First-principles data

With r2SCAN+SOC, we obtain for Al incorporated on the Zn sublattice in Mg<sub>5</sub>AgZn<sub>2</sub> in Fmmm (site fraction 1/8) a DOS within ~0.4 eV of E<sub>F</sub> of 0.316 states/eV per atom. Calculations on In substituting for Hf in HfSnO4 in I-4m2 (1 in 5) with GAM yield a net spin magnetic moment per cell of 1 Bohr magnetons and a maximum spin magnetic moment on a single atom of 0.142 Bohr magnetons. Calculations on RuNi2Cu in R3m with HSE06 yield a calculated electronic band gap of 0.00 eV. With r²SCAN, we obtain for SnGe<sub>5</sub>Se<sub>3</sub>Te<sub>2</sub>S in Cm (remark: doubtful: it includes the strain energy of another functional's geometry) a formation enthalpy of -0.13 eV/atom. Calculations on chalcopyrite copper thiogallate with DD-r2SCANH yield a calculated widest DOS gap near the Fermi level E<sub>F</sub> of 2.239 eV and a calculated ε(lowest unoccupied) − ε(highest occupied) of 2.239 eV. Experiment gives CuGaS2 (I-42d) a band gap of 2.33 eV. With r²SCAN, we obtain for TaSnSe<sub>2</sub> in P-6m2 a DOS within ~0.2 eV of E<sub>F</sub> of 0.380 states/eV per atom and a mean Fermi velocity ⟨v<sub>F</sub>⟩ of 4.902 10⁵ m/s. Calculations on Cr incorporated on the Ta sublattice (6-fold site) in tantalum(III) nitride in P-62m (dopant: Cr, 11.1%) with r²SCAN (remark: doubtful: the cells may differ in a second way, such as a distortion that only some of them made, so their differences needn't come from the stated change) yield a DOS within ~0.4 eV of E<sub>F</sub> of 0.182 states/eV per atom, a spin polarisation in the vicinity of the Fermi level of 41.25 %, a net spin magnetic moment per cell of 1.833 Bohr magnetons and a maximum spin magnetic moment on a single atom of 2.142 Bohr magnetons. With PBEsol+DMFT, we obtain for Hf<sub>2</sub>MoPt in Fm-3m a maximum dynamically screened moment of a d shell in the paramagnetic state of 0.000 Bohr magnetons and a maximum short-time (τ = 0) d-shell moment of 1.640 Bohr magnetons. Calculations on Mn<sub>2</sub>Ga<sub>2</sub>Sn in P-3m1 with PET-OMat-S (machine-learned potential) yield a modulus of rigidity (Hill average) of 41.53 GPa, a Young's modulus (Voigt–Reuss–Hill average) of 107.4 GPa, a C<sub>11</sub> of 141.7 GPa, a C<sub>12</sub> of 79.32 GPa, a C<sub>13</sub> of 24.85 GPa and a C<sub>33</sub> of 240.0 GPa. With BEEF-vdW, we obtain for the Cu<sub>3</sub>Zn (10-10) surface in P6<sub>3</sub>/mmc (8.8 Å thin film) a DOS within ~0.2 eV of E<sub>F</sub> of 0.324 states/eV per atom. With GGA-PBEsol, we obtain for the Sc<sub>2</sub>PBi (11-20) surface in P6<sub>3</sub>/mmc (9.4 Å thin film) a vacuum work function of 3.64 eV. Calculations on elemental manganese in P6<sub>3</sub>/mmc with vdW-DF3-opt1 yield a calculated electronic band gap of 0.00 eV. Experimentally, Mn (phase not stated) has a band gap of 0 eV (a metal, no gap). Calculations on TaNb<sub>4</sub>C<sub>5</sub> in R-3m with BEEF-vdW yield a DOS within ~0.4 eV of E<sub>F</sub> of 0.365 states/eV per atom. With r²SCAN, we obtain for the (100) surface of CrPd4Au4 in I4/mmm (8.4 Å film) (remark: not the ground state) a mean distance to the closest neighbouring atom of 2.748 Å, a distance between the top and bottom atomic planes of the slab of 7.057 Å and a separation of the closest pair of atoms of 2.719 Å. Calculations on AuAg<sub>5</sub> in Pm with EAM (force field) yield a volume per atom of 17.1 Å^3/atom. With r²SCAN, we obtain for B incorporated on the C sublattice (next to 3 Hf and 3 Ti) in Hf<sub>3</sub>TiC<sub>2</sub>S<sub>2</sub> in P3m1 (site fraction 1/8) a DOS within ~0.4 eV of E<sub>F</sub> of 0.223 states/eV per atom. Calculations on In incorporated on the Pd sublattice in PdAu<sub>2</sub>Zn<sub>5</sub> in C2/m (site fraction 1/4) with HSE06 yield a DOS within ~0.4 eV of E<sub>F</sub> of 0.200 states/eV per atom. With HSE06, we obtain for the (11-20) surface of Pt2NiAg in R-3m (5.5 Å film) a vacuum work function of 4.57 eV. Calculations on Y<sub>3</sub>ZnN in Cmcm with HSE06 yield a DOS within ~0.4 eV of E<sub>F</sub> of 0.658 states/eV per atom. With OFR2, we obtain for BaPd<sub>3</sub>Ga<sub>2</sub> in P6/mmm a DOS within ~0.4 eV of E<sub>F</sub> of 0.331 states/eV per atom. With HSE06, we obtain for Pt<sub>3</sub>B in P222<sub>1</sub> a DOS within ~0.4 eV of E<sub>F</sub> of 0.347 states/eV per atom. With r²SCAN, we obtain for Ge substituting for N (next to 3 Zr) in Zr3Si3N8 in R3 (1 in 16) a net spin magnetic moment per cell of 0.999 Bohr magnetons and a maximum spin magnetic moment on a single atom of 0.110 Bohr magnetons. Calculations on Zn incorporated on the Co sublattice in TlCoF<sub>6</sub> in R-3 (site fraction 1/4) with PBEsol+DMFT yield a maximum dynamically screened moment of a d shell in the paramagnetic state of 3.764 Bohr magnetons and a maximum short-time (τ = 0) d-shell moment of 3.792 Bohr magnetons. Calculations on a neutral Y vacancy defect in Y<sub>2</sub>Ir<sub>4</sub>GaGe<sub>3</sub> in P-4m2 (30-atom supercell, referenced to the pure elements) with SevenNet-l3i5 (machine-learned potential) yield an E<sub>form</sub> of 3.84 eV.